monoclinic HfO2 (P21/c), S on O's site next to Zr on Hf's site, charge +1, spin 1/2, on the O site with 3 Hf at a mean 2.08 Å, about C1 symmetry, nucleus: S with 2 O at 2.35 to 2.58 Å, 3 Hf at 2.43 to 2.78 Å and 1 Zr at 2.89 Å, part of the defect and with the most spin by r2SCAN on HSE06 geometries (remark: this charge is never the stable one) -> quadrupole coupling eQVzz/h of ³³S -30.2 MHz, net spin on the atom (in its Voronoi cell) 0.525 electrons
α-quartz silica (P3₂21, #154), sulfur–oxygen complex (S_O–Oᵢ), charge +1, spin 1/2, about C1 symmetry, nucleus: S with 1 O at 1.57 Å and 1 Si at 2.17 Å, part of the defect and with the most spin by DD-PBE0 on HSE06 geometries (remark: the sign means little, as η is near 1) -> quadrupole coupling eQVzz/h of ³³S 40.1 MHz
wurtzite aluminum nitride, sulfur–vacancy complex (S_N–V_Al), charge +1, spin 3/2, about Cs symmetry, nucleus: S with 3 Al at 2.26 to 2.30 Å, part of the defect, 2.93 Å from the atom with the most spin by PBEsol on HSE06 geometries (remark: the ground state is unsure) -> quadrupole coupling eQVzz/h of ³³S -6.18 MHz, net spin on the atom (in its Voronoi cell) 0.219 electrons
hexagonal gallium nitride, sulfur–vacancy complex (S_N–V_Ga), charge +1, spin 3/2, about C3v symmetry, nucleus: S with 3 Ga at 2.29 Å, part of the defect, 3.04 Å from the atom with the most spin by HSE06 (remark: the ground state is unsure) -> quadrupole coupling eQVzz/h of ³³S -0.10 MHz, net spin on the atom (in its Voronoi cell) 0.102 electrons, net s spin on the atom (in its PAW sphere) 0.016 electrons, net p spin on the atom (in its PAW sphere) 0.064 electrons, net d spin on the atom (in its PAW sphere) 0.002 electrons